BaS2 (barium disulfide) in C2/c by diffusion Monte Carlo on cohesion (with LDA's fixed nodes) → cohesive energy E_coh from diffusion quantum Monte Carlo 4.30 eV per atom
BaSrMgTeO6 in F-43m by diffusion Monte Carlo on cohesion (with LDA's fixed nodes) → cohesive energy E_coh from diffusion quantum Monte Carlo 4.79 eV per atom
Ba2CaSbO5F in I4mm by diffusion Monte Carlo on cohesion (with LDA's fixed nodes) → cohesive energy E_coh from diffusion quantum Monte Carlo 5.22 eV per atom
double perovskite NaCa2IO6 by diffusion Monte Carlo on cohesion (with LDA's fixed nodes) → cohesive energy E_coh from diffusion quantum Monte Carlo 4.23 eV per atom